{"compound": "Ga2BN2Sb", "space_group": "Cm", "method": "hybrid DFT (HSE06)", "density of states within about 0.2 eV of the Fermi level [states/eV per atom]": 0.156}
{"compound": "PdAl2", "space_group": "Fm-3m", "system": "+2.25% shear strain between [110] and [001]", "method": "HSE12", "density of states within about 0.2 eV of the Fermi level [states/eV per atom]": 0.311, "mean Fermi velocity [10⁵ m/s]": 13.08, "energy relative to the unstrained cell [meV/atom]": 1.509, "shear stress [GPa]": 1.128}